Formula  Space group  Theory  Result
Fe3Rh5 intermetallic  No. 123  PBEsol+DMFT  theoretical bandgap 0.00 eV
Ag3TlTiS4 (silver thallium titanium sulfide)  No. 215  r2SCAN  harmonic mean of the directional hole effective masses 0.743 mₑ; arithmetic mean of the Voigt and Reuss shear moduli 4.70 GPa; Young's modulus (Voigt–Reuss–Hill average) 13.55 GPa; elastic constant C11 59.25 GPa; elastic constant C12 27.46 GPa